{"compound": "Cu3AgO2", "space_group": "Cmce, #64", "system": "(001)-plane biaxial strain: -1%", "method": "r2SCAN+D3(BJ)", "calculated direct gap Eg,dir [eV]": 0.673}
{"compound": "orthorhombic ZnSiN2", "space_group": "Pna21", "system": "at 5 GPa", "method": "LDA", "calculated direct gap Eg,dir [eV]": 4.000}
{"compound": "RbSbF6", "space_group": "R-3, #148", "method": "PBE0@PBE", "calculated direct gap Eg,dir [eV]": 8.275}
{"compound": "HfSiO4", "space_group": "R-3m, #166", "system": "(0001)-plane biaxial strain: +0.75%", "method": "HSE06@PBE", "calculated direct gap Eg,dir [eV]": 6.341}
{"compound": "NbTaO5", "space_group": "Cmcm, #63", "system": "under an applied pressure of 4 GPa", "method": "HSE06@PBE", "calculated direct gap Eg,dir [eV]": 3.451}
{"compound": "Hf5SiN8", "space_group": "F-43m, #216", "method": "PBEsol", "calculated direct gap Eg,dir [eV]": 1.116}
{"compound": "Bi4PO4I", "space_group": "C2/m, #12", "method": "r²SCAN", "calculated direct gap Eg,dir [eV]": 0.750}
{"compound": "Ti3N2O3", "space_group": "Cmcm, #63", "method": "optB88-vdW", "calculated direct gap Eg,dir [eV]": 1.585}
{"compound": "GeBrI", "system": "atomically thin sheet", "method": "HSE06@PBE", "calculated direct gap Eg,dir [eV]": 3.509}
{"compound": "SnZnPAs", "space_group": "I2_12_12_1, #24", "system": "(001)-plane biaxial strain: -3%", "method": "HSE06@PBE", "calculated direct gap Eg,dir [eV]": 0.837}
{"compound": "ordered Ga0.5Al0.5P0.25As0.75", "space_group": "P-4m2, #115", "method": "HSE06@PBE", "calculated direct gap Eg,dir [eV]": 1.934}
{"compound": "Ge3Zr2TiO9", "space_group": "Amm2, #38", "method": "r2SCAN+rVV10", "calculated direct gap Eg,dir [eV]": 2.989}
{"compound": "InZnScO4", "space_group": "R3m, #160", "system": "(0001)-plane biaxial strain: +1%", "method": "PBE", "calculated direct gap Eg,dir [eV]": 1.892}
{"compound": "HgCd2Te3", "space_group": "P3m1, #156", "system": "+1.5% shear deformation between [1-100] and [11-20]", "method": "r²SCAN", "calculated direct gap Eg,dir [eV]": 0.359}
{"compound": "ScGe2SbTe5", "space_group": "P3m1", "system": "+0.5% biaxial strain in the (0001) plane", "method": "rev-vdW-DF2", "calculated direct gap Eg,dir [eV]": 0.416}
{"compound": "TiHf2S3Se3", "system": "atomically thin sheet, cell parameters taken from Hf2ZrS3Se3", "method": "HSE06", "calculated direct gap Eg,dir [eV]": 1.254}